First-principles data

| Crystal | System | Method | Remark | Result |
|---|---|---|---|---|
| bond scission of adsorbed SiH2F2 that gives SiH2F* and F* on molybdenum (111) | - | harmonic transition-state theory on RPBE//rev-vdW-DF2 | it probably has a faster way to split | log₁₀ of the forward rate constant k_f (s⁻¹) at 200 °C 11.1; log₁₀ of the forward rate constant k_f (s⁻¹) at 300 °C 11.4; log₁₀ of the forward rate constant k_f (s⁻¹) at 400 °C 11.6; log10(k_rev/s⁻¹) at 300 °C, per site at unit coverages 1.5; log10 of the reactive sticking coefficient at 300 °C 0.0 |
| reaction Ru(dmpd)* → Ru(CH3C(CH2)CHC(CH2)CH2)* + H* on Ru(10-15) | dmpd: 2,4-dimethylpentadienyl | harmonic transition-state theory on r²SCAN+rVV10//rev-vdW-DF2 | the same calculation in rev-vdW-DF2 missed its lab check on barriers | log₁₀ of the forward rate constant k_f (s⁻¹) at 200 °C 7.9; log₁₀ of the forward rate constant k_f (s⁻¹) at 300 °C 8.8; log₁₀ of the forward rate constant k_f (s⁻¹) at 400 °C 9.3; log10(k_rev/s⁻¹) at 300 °C, per site at unit coverages 5.4 |
| reaction Rh(acac)(CO)2* → Rh(CH3C(O)CHC(CH2)O)(CO)2* + H* on Rh(111) precovered with 6.4 CH3 per nm² | 1.57 nm² cell, acac: acetylacetonate | harmonic transition-state theory on optB88-vdW//rev-vdW-DF2 | the same calculation in rev-vdW-DF2 missed its lab check on clean surfaces' barriers; the barrier may be too high, as the path starts above the reactants' lowest state; may be too fast, as any rise to the separated fragments isn't counted | log₁₀ of the forward rate constant k_f (s⁻¹) at 200 °C -2.1; log₁₀ of the forward rate constant k_f (s⁻¹) at 300 °C 0.3; log₁₀ of the forward rate constant k_f (s⁻¹) at 400 °C 2.0; log10 of the probability of reaction per impinging gas molecule at 300 °C, provided the layer does not block it 0.0 |